Crystal & System & Theory & Remark & net Ru growth per cycle at 100 °C [atoms/nm²] \\
\hline
thermal ALD of Ru on Ru(10-15) using (ethylbenzene)(1,3-cyclohexadiene)Ru(0) followed by HCOOH & doses: 10 Pa for 2 s then 100 Pa for 10 s, with 5 s purges, PhEt: ethylbenzene, chd: 1,3-cyclohexadiene & a mean-field microkinetic model on r²SCAN+rVV10//rev-vdW-DF2 (worse than guessing on published processes) & this model missed its lab check; every site acts as a step edge in the model; the precursor already loosens a ligand as it lands; the model has no sink for the precursor's carbon, so any that stays limits growth; self-limited growth & 0.78 \\